Relaxed structures from a DFT study of Hf on La's site next to Zr on La's site in La2O3 (P-3m1)

They can include metastable forms and reference structures, such as a clean host or a free molecule. Learned potentials proposed many of the starting structures, and made any amorphous part.

A periodic cell (HfLa46O72Zr), relaxed in r2SCAN:
120
Lattice="0 13.632 0 11.8057 -6.816 0 0 -6.816 -12.2535" pbc="T T T"
O 3.497 -4.805 -11.566
O 0.354 -4.736 -11.499
O 1.964 6.091 -11.486
O 0.01 2.336 -11.374
O 3.941 2.318 -11.356
O 5.865 -7.951 -11.256
O 9.876 -7.974 -11.336
O 7.854 -4.687 -11.335
O 1.979 -1.164 -11.298
O 5.802 -1.104 -11.306
O 9.834 -1.124 -11.271
O 7.918 2.23 -11.332
La 5.722 -5.596 -10.78
La 3.931 -2.489 -10.782
La 7.771 -2.367 -10.756
La 9.95 1.176 -10.751
La 0.069 4.623 -10.756
La 7.878 -9.092 -10.681
La 9.868 -5.683 -10.715
La 0.029 -2.358 -10.733
La 1.978 1.141 -10.723
La 5.9 1.142 -10.697
La 3.843 4.616 -10.732
Hf 1.94 -5.674 -10.489
O 10.016 -10.306 -9.324
O 3.518 -6.562 -9.299
O 1.978 -3.872 -9.327
O 5.776 -3.532 -9.262
O 1.96 3.602 -9.344
O 0.342 7.052 -9.317
O 9.774 -3.47 -9.199
O 0.03 0.051 -9.185
O 7.961 -6.929 -9.076
O 7.794 -0.02 -9.106
O 3.909 0.143 -9.108
O 5.974 3.382 -9.111
La 9.9 -7.932 -7.714
La 7.844 -4.647 -7.724
La 11.76 -4.49 -7.707
La 9.686 -1.188 -7.723
La 5.851 -1.138 -7.738
La 1.983 -0.968 -7.681
La 3.972 2.303 -7.676
La 1.956 5.751 -7.667
La 3.906 -4.593 -7.638
La 7.843 2.19 -7.648
La 6.028 5.568 -7.632
La 0.014 9.081 -7.644
O 7.81 -2.365 -7.102
O 0.092 -2.266 -7.081
O 3.85 -2.29 -7.115
O 11.745 -2.196 -7.129
O 1.954 1.263 -7.057
O 3.949 4.612 -7.065
O 5.868 -5.808 -7.039
O 9.852 -5.677 -7.029
O 5.886 1.118 -6.978
O 9.838 1.102 -7.049
O 7.979 4.469 -6.996
O 1.943 8 -6.878
O 5.917 -1.199 -5.353
O 9.891 -7.943 -5.282
O 7.831 -4.611 -5.268
O 11.796 -4.513 -5.259
O 9.711 -1.127 -5.292
O 1.974 -1.009 -5.255
O 1.949 5.738 -5.281
O 3.98 -4.609 -5.176
O 3.928 2.29 -5.222
O 11.754 2.287 -5.18
O 7.833 2.25 -5.124
O 5.963 5.56 -5.149
La 9.849 -5.666 -4.577
La 3.92 -2.277 -4.622
La 7.828 -2.34 -4.608
La 0.056 -2.239 -4.585
La 11.764 -2.219 -4.624
La 9.814 1.111 -4.555
La 8.014 4.544 -4.554
La 5.913 -5.771 -4.547
La 5.838 1.027 -4.526
La 1.969 1.237 -4.503
La 3.845 4.56 -4.545
La 1.949 7.978 -4.528
O 1.737 3.733 -3.251
O 4.158 -0.361 -3.214
O 11.779 -6.799 -3.07
O 9.79 -3.402 -3.097
O 11.731 -0.032 -3.069
O 9.882 3.509 -3.057
O 7.98 6.808 -3.069
O 1.965 10.291 -3.126
O 5.929 -3.438 -3.003
O 7.789 -0.07 -2.997
O 3.922 6.725 -3.027
O 5.562 3.192 -2.764
O 2.37 1.372 -1.785
La 5.891 -1.229 -1.563
La 2.059 -0.996 -1.64
La 0.149 2.283 -1.635
La 11.774 2.339 -1.556
La 1.888 5.686 -1.579
La 7.901 -4.579 -1.535
La 9.804 -1.148 -1.544
La 7.74 2.241 -1.474
La 5.828 5.561 -1.464
La 9.87 5.71 -1.541
La 3.953 9.081 -1.549
Zr 4.185 2.401 -1.354
O 5.682 1.023 -0.953
O 3.73 4.39 -0.968
O 9.935 -5.627 -0.87
O 9.814 1.159 -0.92
O 7.916 4.552 -0.917
O 5.904 7.901 -0.899
O 1.95 7.981 -0.922
O 0.083 11.429 -0.881
O 3.862 -2.283 -0.841
O 7.88 -2.314 -0.827
O 11.766 -2.322 -0.848

A periodic cell (HfLa46O72Zr, charge -1, net moment 1 μB), relaxed in r2SCAN:
120
Lattice="0 13.632 0 11.8057 -6.816 0 0 -6.816 -12.2535" pbc="T T T"
O 1.968 -7.428 -11.586
O 0.351 -4.745 -11.457
O 3.584 -4.745 -11.457
O 9.883 -7.979 -11.296
O 5.834 -7.932 -11.289
O 7.833 -4.537 -11.311
O 11.714 -4.481 -11.341
O 1.968 -1.167 -11.272
O 5.858 -1.163 -11.296
O 9.906 -1.116 -11.289
O 4.027 2.336 -11.341
O 7.907 2.279 -11.311
La 1.967 1.252 -10.771
La 0.196 4.639 -10.817
La 3.739 4.639 -10.817
La 7.832 -9.07 -10.682
La 5.817 -5.65 -10.706
La 9.827 -5.668 -10.69
La 0.021 -2.382 -10.735
La 3.914 -2.383 -10.735
La 7.909 -2.254 -10.682
La 5.914 1.148 -10.691
La 9.924 1.166 -10.706
Hf 1.968 -5.668 -10.468
O 10.017 -10.327 -9.271
O 3.508 -6.6 -9.274
O 1.968 -3.833 -9.271
O 5.723 -3.511 -9.271
O 1.967 3.575 -9.276
O 0.427 7.032 -9.274
O 7.808 -6.816 -9.189
O 7.932 0 -9.189
O 0.004 0.085 -9.156
O 3.931 0.085 -9.156
O 9.751 -3.421 -9.127
O 5.99 3.395 -9.127
La 9.902 -7.939 -7.714
La 7.821 -4.588 -7.715
La 11.779 -4.506 -7.698
La 9.76 -1.2 -7.686
La 5.839 -1.123 -7.714
La 1.968 -0.974 -7.718
La 7.919 2.228 -7.715
La 3.962 2.31 -7.698
La 5.981 5.616 -7.686
La 3.876 -4.53 -7.591
La 1.967 5.737 -7.624
La 0.059 9.102 -7.591
O 9.812 -5.671 -7.071
O 7.81 -2.301 -7.096
O 0.06 -2.248 -7.07
O 3.875 -2.249 -7.07
O 5.928 1.145 -7.07
O 1.967 1.235 -7.082
O 7.931 4.515 -7.096
O 5.813 -5.731 -7.046
O 11.784 -2.22 -7.046
O 9.928 1.085 -7.046
O 3.957 4.596 -7.046
O 1.968 7.965 -6.797
O 9.837 -7.971 -5.333
O 7.773 -4.546 -5.289
O 5.903 -1.155 -5.333
O 9.785 -1.159 -5.261
O 1.968 -1.04 -5.344
O 7.968 2.27 -5.289
O 5.956 5.657 -5.261
O 0.016 2.282 -5.231
O 3.919 2.282 -5.231
O 1.967 5.674 -5.171
O 3.928 -4.481 -5.072
O 0.007 9.152 -5.072
La 5.87 -5.705 -4.55
La 9.801 -5.667 -4.615
La 7.824 -2.298 -4.593
La 11.783 -2.277 -4.568
La 5.94 1.149 -4.615
La 9.871 1.111 -4.551
La 3.957 4.539 -4.568
La 7.917 4.518 -4.593
La 0.024 -2.146 -4.508
La 3.911 -2.146 -4.508
La 1.967 7.929 -4.454
La 1.967 1.109 -4.435
O 11.354 -6.736 -3.191
O 4.386 0.08 -3.191
O 9.771 -3.401 -3.089
O 11.767 -0.092 -3.069
O 5.969 3.415 -3.089
O 3.973 6.724 -3.069
O 5.968 -3.317 -2.998
O 7.884 0.02 -3.035
O 1.968 3.461 -3.031
O 9.772 3.499 -2.998
O 7.857 6.836 -3.035
O 1.967 10.417 -2.854
O 1.967 0.734 -1.77
La 5.964 -1.062 -1.572
La 0.062 2.122 -1.613
La 3.873 2.122 -1.613
La 9.777 5.755 -1.572
La 7.861 -4.505 -1.528
La 9.869 -1.139 -1.522
La 7.88 2.311 -1.528
La 1.968 5.586 -1.533
La 5.872 5.677 -1.522
La 0.056 9.189 -1.489
La 3.879 9.189 -1.489
Zr 1.967 -1.427 -1.435
O 3.902 -2.042 -1.037
O 0.033 11.59 -1.037
O 11.795 -2.374 -0.858
O 9.855 1.148 -0.882
O 3.946 4.442 -0.858
O 1.967 7.853 -0.949
O 5.885 7.964 -0.883
O 9.852 -5.607 -0.807
O 7.896 -2.245 -0.822
O 5.889 1.209 -0.807
O 7.845 4.571 -0.823
